Computed values

compound	system	method	remark	result
the reaction Cu(hfac)2* → Cu(hfac)* + hfac* on Al-terminated θ-CuAl2(001) precovered with 21.9 Cu per nm²	1.83 nm² cell, hfac: hexafluoroacetylacetonate	harmonic transition-state theory on optB88-vdW//rev-vdW-DF2	the same calculation in rev-vdW-DF2 missed its lab check on clean surfaces' barriers; the surface itself rearranges; counts from the reactant's rearranged layer; the layer is metastable; only an estimate, as no saddle converged; may be too fast, as any rise to the separated fragments isn't counted	reactive sticking coefficient at 300 °C (log10) 0.0
Ti(CH3)Cl3* → TiCl3* + CH3* on H-precovered, Al-terminated Al3Ti(110) (17.1 H/nm²)	surface cell area 1.4 nm²	harmonic transition-state theory on rev-vdW-DF2	this method missed its lab check on clean surfaces' barriers; the saddle has no imaginary mode on a rigid slab; the layer rearranges into a higher form than its reference, and a lower one may exist; the search may have missed a lower arrangement of the layer; any barrier to entering the layer is left out; may be too fast, as any rise to the separated fragments isn't counted	common logarithm of the reaction probability per surface collision from the gas phase at 300 °C, layer blocking not included 0.0
dissociation step *SiH(CH3)3 → *SiH(CH3)2 + *CH3 on F/Ru(0001) with 11.8 F atoms per nm² already on the surface	surface cell area 1.02 nm²	harmonic transition-state theory on RPBE//rev-vdW-DF2	only an estimate, as no saddle converged; may be too fast, as any rise to the separated fragments isn't counted	common logarithm of the reaction probability per surface collision from the gas phase at 300 °C, layer blocking not included -33.3
reaction Al(N(CH3)2)3* → Al(N(CH3)2)2* + N(CH3)2* on Al/Ni-terminated NiAl(110) precovered with 3.0 (EtCp) per nm²	surface cell area 1.64 nm²	harmonic transition-state theory on optB88-vdW//rev-vdW-DF2	the same calculation in rev-vdW-DF2 missed its lab check on clean surfaces' barriers; the layer rearranges into a higher form than its reference, and a lower one may exist; may be too fast, as any rise to the separated fragments isn't counted	common logarithm of the reaction probability per surface collision from the gas phase at 300 °C, layer blocking not included -17.7
MoO2Br2* dissociation to MoO2Br* + Br* on NH/Mo(321) with 12.6 NH species/nm²	surface cell area 1.11 nm²	harmonic transition-state theory on rev-vdW-DF2	this method missed its lab check on clean surfaces' barriers; may be too fast, as any rise to the separated fragments isn't counted	common logarithm of the reaction probability per surface collision from the gas phase at 300 °C, layer blocking not included 0.0
the reaction IrCl(CO)3* → IrCl(CO)2* + CO* on Ir(111) precovered with 7.8 Si per nm²	1.03 nm² cell	harmonic transition-state theory on RPBE//rev-vdW-DF2	the barrier may be far too high, as the path may not begin at the reactant's lowest pose; only an estimate, as no saddle converged; may be too fast, as any rise to the separated fragments isn't counted	reactive sticking coefficient at 300 °C (log10) -3.8
the reaction chd* → cyclo[CH2CHCHCHCHCH]* + H* on Rh(111) precovered with 2.5 Me-amd per nm²	1.57 nm² cell, Me-amd: N,N'-dimethylacetamidinate, chd: 1,3-cyclohexadiene	harmonic transition-state theory on RPBE//rev-vdW-DF2	any barrier to entering the layer is left out; may be too fast, as any rise to the separated fragments isn't counted	common logarithm of the reaction probability per surface collision from the gas phase at 300 °C, layer blocking not included -19.8
dissociation of adsorbed CoH(PF3)4 into adsorbed CoH(PF3)3 and PF3 on mixed Co/Si-terminated CoSi(100) precovered with 20.5 cobalt atoms per nm²	surface cell area 1.56 nm²	harmonic transition-state theory on rev-vdW-DF2	this method missed its lab check on clean surfaces' barriers; the path may rise further; only an estimate, as no saddle converged; may be too fast, as any rise to the separated fragments isn't counted; further bonds break past the saddle	reactive sticking coefficient at 300 °C (log10) -1.7
SiHCl3* scission to SiHCl2* + Cl* on Si-terminated NiSi2 (111) precovered by 8.7 Cl nm⁻²	surface cell area 1.15 nm²	harmonic transition-state theory on rev-vdW-DF2	this method missed its lab check on clean surfaces' barriers; the barrier may be too high, as the path starts above the reactants' lowest state; the surface itself rearranges; the layer rearranges into a higher form than its reference, and a lower one may exist	common logarithm of the reaction probability per surface collision from the gas phase at 300 °C, layer blocking not included -26.8
reaction Mo((CH3)3CN)2(N(CH3)2)2* → Mo(CH3C(CH2)(CH3)N)((CH3)3CN)(N(CH3)2)2* + H* on Si-terminated tetragonal MoSi2(112) precovered with 1.8 (CH3)3CN per nm²	surface cell area 1.65 nm²	harmonic transition-state theory on RPBE//rev-vdW-DF2	the surface itself rearranges; may be too fast, as any rise to the separated fragments isn't counted	common logarithm of the reaction probability per surface collision from the gas phase at 300 °C, layer blocking not included -55.0
the reaction AlCl3* → AlCl2* + Cl* on Al-terminated RuAl(100) precovered with 2.5 Me-amd per nm²	1.61 nm² cell, Me-amd: N,N'-dimethylacetamidinate	harmonic transition-state theory on RPBE//rev-vdW-DF2	the barrier may be too high, as the path starts above the reactants' lowest state; the saddle has no imaginary mode on a rigid slab; may be too fast, as any rise to the separated fragments isn't counted	common logarithm of the reaction probability per surface collision from the gas phase at 300 °C, layer blocking not included -6.6
reaction Ni(CH2CHCH2)(Cp)* → Ni(CH2CHCH2)* + (Cp)* on Ni/Si-terminated NiSi(111) precovered with 4.3 I per nm²	surface cell area 1.16 nm²	harmonic transition-state theory on r2SCAN+rVV10//rev-vdW-DF2	the same calculation in rev-vdW-DF2 missed its lab check on clean surfaces' barriers; the layer rearranges into a higher form than its reference, and a lower one may exist; any barrier to entering the layer is left out; DFT didn't follow the whole path; may be too fast, as any rise to the separated fragments isn't counted	common logarithm of the reaction probability per surface collision from the gas phase at 300 °C, layer blocking not included -3.8
reaction Si2H6* → 2 SiH3* on Si-terminated tetragonal WSi2(112) precovered with 14.5 Si per nm²	surface cell area 1.24 nm²	harmonic transition-state theory on rev-vdW-DF2	this method missed its lab check on clean surfaces' barriers; the layer rearranges into a lower form than its reference; the search may have missed a lower arrangement of the layer	reactive sticking coefficient at 300 °C (log10) -7.0
Si2H6(ad) → SiH3SiH2(ad) + H(ad) on RuSi(110) (CsCl prototype, Ru/Si-terminated) with PF3 precoverage 3.1 nm⁻²	surface cell area 0.97 nm²	harmonic transition-state theory on RPBE//rev-vdW-DF2	-	common logarithm of the reaction probability per surface collision from the gas phase at 300 °C, layer blocking not included -6.0